Calculated properties

We ran DFT (r2SCAN) on O3Pr2 (P-4m2, No. 115) and found that its max. k_t² is 1.5 %, its d33,max is 9.3 pC/N, its maximum longitudinal piezoelectric stress coefficient is 0.63 C/m2, its largest transverse piezoelectric stress coefficient e31,f of a film clamped in plane is 1.18 C/m2, its largest g33 over all crystal orientations is 46.9 mV m/N and its maximum piezoelectric energy-harvesting FOM (e31,f)²/(ε_0ε_r) is 9.9 GPa.